optB88-vdW predicts that ordered SnSe1.25S0.75 (space group #8) (Cm order with 58% unlike pairs) has a calculated band gap of 0.6 eV.
PET-OMAD-S+D3(BJ) (machine-learned potential) gives Al2PAs (space group R3m) (-3.6% biaxial strain in the (11-20) plane) an energy relative to the unstrained cell of 25.94 meV/atom and a mean in-plane stress, positive in tension of -5.607 GPa.